formula  symmetry  system  theory  remark  calculated band gap [eV]  expt.
Cu2NiZrO4  P2/m  -  HSE06  -  3.1  -
tetragonal MgZn₃Zr₄Rh₄  I4mm  uniaxial strain ∥ [001]: -2.4%  r2SCAN  -  0.0  -
monoclinic HfSn₂Se₆  C2/m  in the TiSn₂Se₆ lattice  HSE06  -  0.7  -
orthorhombic V₂CuS₄  Imm2  at 20 GPa  HSEsol  -  0.0  V2CuS4 (spinel, Fd-3m) at ambient pressure: band gap = 0 eV (a metal, no gap)
cubic Sc₃SnO  Pm3̄m  -  rMS-RPBEl  -  0.0  -
tetragonal LuFeNO  P4/mmm  -  HSE06  doubtful  1.0  -
trigonal K₃LuNb₂O₈  P3̄m1  -  TASK  -  5.6  -
cubic CdO2  Pa-3  -3.6% biaxial strain in the (110) plane  HSE06  -  3.1  -
orthorhombic TaNb₂W₂V  Cmmm  -  LDA  -  0.0  -
rhombohedral Na₂TiTeO₆  R3  -2.4% biaxial (0001) strain at constant perpendicular cell length  r2SCAN  -  3.5  -
monoclinic ScInAl₂N₄  C2/m  at 6 GPa  WC  -  1.9  -
EuNiZnAl2  Fmm2  -  WC  -  0.0  -
cubic VW  Fd3̄m  -  HISS  -  0.0  -
GaBNSb  P3m1  +3.6% biaxial strain in the (0001) plane  HISS  -  0.0  -
orthorhombic ZrCoZn  Cmcm  uniaxial strain ∥ [001]: +1.6%  HISS  -  0.0  -
tetragonal KAuTe₂  P4/mbm  in the KAuSe₂ lattice  HSE06  -  0.7  -